We ran r²SCAN+rVV10 on the band of the Si-O stretch of O bonded to C and Si (mixed with the O-C stretch of CH3 bonded to O; motion of the slab's own bonds; 8 modes per cell) on α-cristobalite SiO2(101) surface with 4.9 OCH3/nm² (1.6 nm² cell) (remark: not checked against measurements; less sure, as it couples to atoms that were held) and found that its IR intensity per cell with the field normal to the surface is 180 km/mol.